{"compound": "Cd4S2SeTe", "space_group": "I-42m", "method": "MACE-MPA-0 (machine-learned potential)", "bulk modulus [GPa]": 43}
{"compound": "K2YScTe4", "space_group": "P2/m", "method": "PBEsol+D3(BJ)-ATM", "bulk modulus [GPa]": 36}
{"compound": "Al3PAs2", "space_group": "No. 44", "method": "PET-OMat-S (machine-learned potential)", "bulk modulus [GPa]": 72}
{"compound": "YAgPb2S4", "space_group": "P2/m", "method": "PBEsol", "bulk modulus [GPa]": 70}
{"compound": "Zr3ON", "space_group": "R32", "method": "SevenNet-0 (machine-learned potential)", "bulk modulus [GPa]": 152}
{"compound": "AlGa4As2Sb3", "space_group": "No. 8", "method": "PBEsol", "bulk modulus [GPa]": 58}
{"compound": "PdAu2In", "space_group": "I-4m2", "method": "PET-OMAD-S (machine-learned potential)", "bulk modulus [GPa]": 147}
{"compound": "Sc2Cl2IBr3", "space_group": "P1", "method": "rVV10", "bulk modulus [GPa]": 15}